Computed values

Formula & System & Theory & Length of the newly formed Si-H bond in the product [Å] \\
\hline
Si(111) with a full layer of H, one on each top Si atom & etch step (*Si)Ge(OH)3 + H2O(g) → *SiH + Ge(OH)4(g) (H2O breaking the last Ge-Si back bond), cell area 1.15 nm² & r2SCAN+rVV10 & 1.50 \\